Simulation summary

At the PBEsol level, a substitutional Rh impurity at the In site (RhIn) in InSb (1 of 16 replaced) (remark: doubtful) shows a total magnetization of the cell of 1 μ_B and a maximum local spin moment of 0.320 μ_B.
According to AM05, Fe substituting for Ru in RuCuAl [F-43m] (1 in 8) (remark: doubtful: the moment doesn't fit the electron count, so bands are partly filled on this k-mesh) has a total magnetization of the cell of 2.445 μ_B and a maximum local spin moment of 2.592 μ_B.